When a (101) slab of nickel oxide NiO (space group P42/mmc, tetragonal) (t_film = 12.1 Å) is calculated with PBEsol, the surface energy σ is 1.22 J/m2.
When β-Ga2O3(100) (space group C2/m, monoclinic) (t_film = 17.9 Å) is calculated with r2SCAN (remark: doubtful: it includes the strain energy of another functional's geometry), the surface energy σ is 0.68 J/m2.
We ran PBE on a (11-20) slab of yttrium platinum bismuth antimonide Y2Pt2BiSb (space group R3m, rhombohedral) (t_film = 4.7 Å) and found that its surface energy σ is 0.99 J/m2.
We ran LDA on a (11-20) slab of PdZn intermetallic (space group R-3m, rhombohedral) (t_film = 4.2 Å) and found that its surface energy σ is 1.73 J/m2.
We ran PBE on a (110) slab of magnesium oxide MgO (t_film = 10.5 Å) and found that its surface energy σ is 2.17 J/m2. Experiment gives MgO (Fm-3m) a mean surface energy of 1 J/m² (298 K, in vacuum).
We ran LDA on β-Cu2HgI4(101) (space group I-42m, tetragonal) (t_film = 16.7 Å) (remark: doubtful: it includes the strain energy of another functional's geometry) and found that its surface energy σ is 0.18 J/m2.
We ran EAM (force field) on a (11-20) slab of PtCu intermetallic (space group P-6m2, hexagonal) (t_film = 6.8 Å) and found that its surface energy σ is 2.57 J/m2.
When a (11-20) slab of cadmium zinc oxide CdZn3O4 (space group P3m1, trigonal) (t_film = 4.9 Å) is calculated with MACE-MPA-0 (machine-learned potential), the surface energy σ is 0.79 J/m2.
We ran PBE on the (100) surface of CoAuSi2 (space group Pmn21) (3.5 Å film) and found that its surface energy σ is 1.13 J/m2.
We ran LDA on layered perovskite KLaTiO4(100) (t_film = 5.7 Å) (remark: doubtful: it includes the strain energy of another functional's geometry) and found that its surface energy σ is 1.18 J/m2.
When a (010) slab of indium gallium aluminum arsenide In2Ga2AlAs5 (space group Cm, monoclinic) (t_film = 4.1 Å) is calculated with PET-OMat-S (machine-learned potential), the surface energy σ is 0.43 J/m2.
We ran LDA on the (100) surface of CaBe2Ge2 (space group P4/nmm) (6.1 Å film) (remark: doubtful: it includes the strain energy of another functional's geometry) and found that its surface energy σ is 1.40 J/m2.
When a (111) slab of La2MnGa6 intermetallic (space group Fm-3m, cubic) (t_film = 5.1 Å) is calculated with PBEsol, the surface energy σ is 1.27 J/m2.
When Ga(0001) (space group R-3m, rhombohedral) (t_film = 12.3 Å) is calculated with PET-OMat-S (machine-learned potential), the surface energy σ is 0.67 J/m2. When Ga (Cmce) is measured, the mean surface energy is 0.77 J/m² (293 K).
When the (110) surface of zinc-blende GaSb (space group F-43m) (6.5 Å film) is calculated with r2SCAN, the surface energy σ is 0.59 J/m2.
We ran r2SCAN on the (010) surface of TiNiGe2 (space group Pmn21) (11.5 Å film) and found that its surface energy σ is 1.17 J/m2.
When a (001) slab of NbW intermetallic (space group P21/m, monoclinic) (t_film = 10.6 Å) is calculated with PBE, the surface energy σ is 2.76 J/m2.
When a (10-10) slab of zinc nickel telluride ZnNiTe2 (space group P-3m1, trigonal) (t_film = 3.7 Å) is calculated with PBEsol, the surface energy σ is 0.46 J/m2.
When α-Ta(110) (t_film = 9.3 Å) is calculated with PET-OMat-S (machine-learned potential), the surface energy σ is 2.21 J/m2. As measured, Ta (bcc, Im-3m) has a mean surface energy of 2.9 J/m² (best value, extrapolated to 0 K).
When BVS4(100) (space group I-4, tetragonal) (t_film = 12.6 Å) is calculated with PBE (remark: doubtful: it includes the strain energy of another functional's geometry), the surface energy σ is 0.20 J/m2.
We ran PBE on the (11-20) surface of PtNiAl3 (space group P3m1) (4.1 Å film) and found that its surface energy σ is 1.50 J/m2.
We ran PET-OMAD-S (machine-learned potential) on wurtzite BP(10-10) (t_film = 8.3 Å) and found that its surface energy σ is 1.73 J/m2.
We ran MACE-MPA-0 (machine-learned potential) on CdHgSTe(11-20) (space group R3m, rhombohedral) (t_film = 6.6 Å) and found that its surface energy σ is 0.13 J/m2.
We ran PBEsol on PbSnSSe(11-20) (space group R3m, rhombohedral) (t_film = 6.3 Å) and found that its surface energy σ is 0.46 J/m2.